Calculated properties

r2SCAN run on MoN in Pnma, interstitial S, most stable site, S takes a site of N and pushes that atom out, S next to 6 Mo and 7 N, host N displaced off the lattice sites finished: net Bader charge of sulfur = -1.05 e, volume of the S atom's Bader basin = 13.9 Å^3
r2SCAN on r2SCAN+rVV10 geometries run on hydrogen-passivated Si(111) surface with one H per outermost Si atom, S atom (in ClOS; bonded to O and Cl) of reacted SOCl2 (split into ClOS (on Si) and Cl (on Si)), at a coverage of 0.87/nm² (remark: other products may be lower; less sure, as electrons probably drifted into a level that the hole pulls down) finished: Bader charge of S with the core hole (hole charge included) = 0.71 e, screening electrons gained by the adsorbate with the core hole (Bader count, which overstates charge transfer) = 0.36
r2SCAN run on cubic GaAs, V_Ga-S_As pair, charge -2, atom: S with 3 Ga at 2.37 Å, part of the defect finished: net Bader charge on S in the ground state = -0.83 e
r2SCAN on r2SCAN+rVV10 geometries run on SiO2(101) (α-cristobalite, OSiMe3: 2.4 nm⁻², OH: 2.4 nm⁻²), S atom (in Cl2OS; bonded to O and 2 Cl, and to C of the surface) of reacted SOCl2 (turned into CH3Cl2OS (with CH3 from the slab, on Si)), at a coverage of 0.61/nm² (remark: one of several forms of this termination; other products may be lower) finished: net Bader charge of the sulfur atom in the ground state = 1.14 e
r2SCAN run on cubic InP in F-43m, S_P-N_P pair, charge +1, atom: S with 4 In at 2.64 to 2.70 Å, part of the defect finished: net Bader charge on S in the ground state = -0.89 e
r2SCAN run on added sulfur atom in amorphous Ta4N5, in one cell, at the highest saddle of the easiest endless path, with nearby atoms N 1.96, Ta 2.40, Ta 2.46, Ta 2.47, Ta 2.76 Å away (remark: a learned potential made the glass) finished: QTAIM charge on S = -0.59 e, approximate partial molar volume of sulfur (per atom) = 10.6 Å^3, maximum host-atom displacement (N atom) = 0.67 angstrom
r2SCAN run on zinc-blende GaP in F-43m, Zn_Ga-S_P pair, charge 0, atom: S with 3 Ga at 2.40 to 2.41 Å and 1 Zn at 2.49 Å, part of the defect finished: net Bader charge on S in the ground state = -0.88 e
r2SCAN run on molybdenite (MoS2) in P6_3/mmc, P_S-F_S pair, 2H phase, at the experimental lattice parameters, q = 0 finished: S Bader charge (one atom, 5.6 Å from the defect center) = -0.61 e
r2SCAN run on Ti in P6_3/mmc, bound vacancy–sulfur pair, S adjacent to 10 Ti finished: net Bader charge of sulfur = -1.71 e, volume of the S atom's Bader basin = 20.7 Å^3
r2SCAN run on 4H-SiC, V_Si-S_C pair, 4H polytype, charge -2, on the Si site with 4 C at 1.88 to 1.89 Å and the C site with 4 Si at 1.88 to 1.90 Å, atom: S with 3 Si at 2.17 to 2.19 Å, part of the defect finished: net Bader charge on S in the ground state = -1.44 e